Computed values

amorphous InGaZnO_x (In/Ga/Zn molar ratio 1/4/1), Ga atom (bonded to 4 O; 2.96 Å from the defect) at an O vacancy (charge 0; the missing O was bonded to 1 In and 2 Ga; nearest metals Ga at 1.6 Å, Ga at 1.7 Å, In at 2.0 Å, Ga at 3.0 Å and Ga at 3.3 Å) by r2SCAN (remark: not checked against measurements; a learned potential made the glass; with the core hole its sign may differ) → initial-state Ga 1s core-level binding energy shift relative to the Ga average in the defect-free film 0.08 eV, initial-state Ga 1s core-level shift (CLS) from the same atom's binding energy in the pristine structure -0.07 eV
interfacial Co in the Ru(0001)/N-TiN(111) coincidence interface (N-terminated TiN), one solute atom per 1.01 nm², with TiN strained 0.3% and 0.3% to fit a 16:13 surface-cell match at 13.9° rotation by RPBE (remark: the same calculation in r2SCAN missed its lab check; an idealized interface, with no sites tried inside the TiN) → free-surface minus interface segregation energy per solute atom (Rice-Wang, negative = embrittling), with the solute on the Ru fracture surface 0.10 eV
hydrogenated amorphous silicon carbide (SiC:H) with 42% H (modelled as Si40C44H60), reaction Si-Si + NH3 → Si-NH2 + H-Si of one molecule with one Si-Si bond, lowest found in a search over such bonds by PBE0-D3(BJ) on r²SCAN+rVV10 geometries (remark: the same calculation in r2SCAN+rVV10 missed its lab check on reaction energies; the glass is a bond-switching model) → reaction energy relative to the gas-phase molecule and the pristine glass (negative = exothermic) -0.29 eV
amorphous SiO2 between TiN(001) electrodes with 1.7 more O per nm², O atom (bonded to 2 Si at 1.71 Å and 1 Ti at 2.19 Å; 2.1 Å into the amorphous SiO2 from the electrode's outer plane) in a stack by PBEsol ΔSCF on r²SCAN geometries (remark: atoms' shifts narrowly missed their lab check; one small model of the interface; the oxide's binding energies are probably too high) → O 1s binding energy relative to the Fermi level, calibrated to one measured line 532.61 eV